{"compound": "BeZn3O4", "space_group": "I-42m", "method": "GGA-PBEsol", "volume [Å³/atom]": 10.3}